| crystal | symmetry | method | average volume per atom [Å³ per atom] |
|---|---|---|---|
| In2Sb | P6_3/mmc, No. 194 | HSE06 hybrid DFT | 27.1 |